Calculated properties

## cubic AgPd3 (space group Pm-3m, #221), -2.25% (001) biaxial strain, out-of-plane dimension fixed
MVS results
DOS near EF (about ±0.2 eV): 0.954 states/eV per atom

## cubic Zr3Te (space group Pm-3m, #221)
DFT-PBEsol results
DOS near EF (about ±0.2 eV): 1.181 states/eV per atom
polarization-averaged intraband plasma energy: 5.107 eV
directionally averaged resistivity–mean free path product: 8.421 10⁻¹⁶ Ω m²

## orthorhombic WTa2Ge6 (space group C222, #21)
hybrid DFT (HSE06) results
DOS near EF (about ±0.2 eV): 0.195 states/eV per atom

## ZrTiPd (space group P4/nmm), +1.6% biaxial strain in the (001) plane
DFT-PBEsol results
DOS near EF (about ±0.2 eV): 0.751 states/eV per atom
energy relative to the unstrained structure: 2.862 meV/atom
avg. in-plane stress (+ = tension): 2.085 GPa

## Cu3S2 (space group R32)
DFT (r2SCAN) results
DOS near EF (about ±0.2 eV): 1.006 states/eV per atom

## orthorhombic NiPSe (space group Pmn21, #31)
DFT (r2SCAN) results
DOS near EF (about ±0.2 eV): 0.553 states/eV per atom

## TaNbCu3Al3 (space group P4mm), +1.5% biaxial strain in the (001) plane
DFT-PBEsol results
DOS near EF (about ±0.2 eV): 0.529 states/eV per atom
energy relative to the unstrained structure: 4.047 meV/atom
avg. in-plane stress (+ = tension): 2.925 GPa

## hexagonal CuMgBa (space group P-6m2, #187)
hybrid DFT (HSE06) results
DOS near EF (about ±0.2 eV): 0.567 states/eV per atom
mean Fermi velocity ⟨vF⟩: 5.839 10⁵ m/s

## hexagonal AlTa2 (space group P-62m, #189)
DFT (LDA) results
DOS near EF (about ±0.2 eV): 0.908 states/eV per atom

## orthorhombic ordered Sr0.5Ca0.5Rh2Sn2 (space group Cmmm, #65)
DFT-PBEsol results
DOS near EF (about ±0.2 eV): 0.400 states/eV per atom

## orthorhombic ZrTa2C3 (space group Immm, #71)
SG4 results
DOS near EF (about ±0.2 eV): 0.285 states/eV per atom

## rhombohedral PtRbF6 (space group R-3m, #166)
hybrid DFT (HSE06) results
remark: doubtful: the cell's symmetry or starting geometry may have kept it from a lower structure
DOS near EF (about ±0.2 eV): 0.837 states/eV per atom

## cubic ZnAgPd2 (space group Fm-3m, #225)
DFT (r2SCAN) results
DOS near EF (about ±0.2 eV): 0.186 states/eV per atom
mean Fermi velocity ⟨vF⟩: 9.656 10⁵ m/s

## rhombohedral NiTiSi4 (space group R-3m, #166), under uniaxial strain of +1.5% in the [11-20] direction
hybrid DFT (HSE06) results
DOS near EF (about ±0.2 eV): 0.265 states/eV per atom
energy relative to the unstrained structure: 1.510 meV/atom
axial stress under uniaxial loading (tensile positive): 2.297 GPa

## orthorhombic Al2MoTi2 (space group Amm2, #38)
r2SCAN+rVV10 results
DOS near EF (about ±0.2 eV): 0.677 states/eV per atom

## rhombohedral CoRh3Ca2 (space group R-3m, #166)
DFT (r2SCAN) results
DOS near EF (about ±0.2 eV): 0.827 states/eV per atom
spin polarisation near the Fermi level: -31.42 %
maximum site-projected spin moment: 1.840 Bohr magnetons

## orthorhombic NiCo3V2 (space group Cmmm, #65), under 2.5 GPa
hybrid DFT (HSE06) results
DOS near EF (about ±0.2 eV): 0.659 states/eV per atom

## orthorhombic PtRuO4 (space group Cmmm, #65), +2.4% (001) biaxial strain, out-of-plane dimension fixed
hybrid DFT (HSE06) results
remark: doubtful: the run may have ended in a false, metastable or unconverged electronic or spin state
DOS near EF (about ±0.2 eV): 0.214 states/eV per atom

## rhombohedral ordered Sb1.5P0.5As2Al (space group R3m, #160)
AM05 results
DOS near EF (about ±0.2 eV): 0.357 states/eV per atom

## Hf2IrRh (space group Fm-3m)
hybrid DFT (HSE06) results
DOS near EF (about ±0.2 eV): 0.613 states/eV per atom
mean Fermi velocity ⟨vF⟩: 5.779 10⁵ m/s

## cubic FeZr3O (space group Pm-3m, #221)
DFT (r2SCAN) results
remark: not the ground state
DOS near EF (about ±0.2 eV): 0.789 states/eV per atom
spin polarisation near the Fermi level: -26.84 %
maximum site-projected spin moment: 3.107 Bohr magnetons

## gamma-AlTi
MS2 results
DOS near EF (about ±0.2 eV): 0.789 states/eV per atom
mean Fermi velocity ⟨vF⟩: 4.042 10⁵ m/s

## cubic AgAuCaLa (space group F-43m, #216), using the SrCaAuAg cell parameters
DFT (LDA) results
DOS near EF (about ±0.2 eV): 0.718 states/eV per atom
mean Fermi velocity ⟨vF⟩: 4.526 10⁵ m/s

## monoclinic ordered Rb0.5K1.5N2F (space group Cm, #8), under 5 GPa
AM05 results
DOS near EF (about ±0.2 eV): 0.412 states/eV per atom